Q: What does r2SCAN give for CaAgGa4 in Cmcm?
A: The CIELAB lightness is 88, the CIELAB a* is -1, the colour coordinate b* is 2 and the C* (CIELAB color) is 2.

Task: estimate the r2SCAN result for BaPtSn in C2/m, No. 12.
Answer: CIELAB lightness 72, CIELAB a* 1, colour coordinate b* 8 and C* (CIELAB color) 8